ZnBe$_2$Te$_3$(310) slab (space group Cmc2$_1$, No. 36) by r²SCAN → surface formation energy 0.35 J/m²
CaOs$_2$O$_6$(2$\bar{1}$$\bar{1}$2) slab (space group P$\bar{3}$1m, No. 162) by r²SCAN → surface formation energy 1.03 J/m²
Sn$_2$Ge$_3$SiO$_{12}$(110) slab (space group Cmm2, No. 35) by r²SCAN → surface formation energy 1.15 J/m²
PtB(20$\bar{2}$1) slab (space group P6$_3$/mmc, No. 194) by r²SCAN → surface formation energy 0.53 J/m²
CdZnGe$_2$As$_4$(100) slab (space group I$\bar{4}$, No. 82) by r²SCAN → surface formation energy 0.66 J/m²
Be2SnGeP4 (space group I-4), (102) surface by r²SCAN → surface formation energy 1.08 J/m²
ε-Ti$_2$N(210) slab by r²SCAN → surface formation energy 2.41 J/m²
NbSbF10 (space group P-1), (1-11) surface by r²SCAN+rVV10 → surface formation energy 0.19 J/m²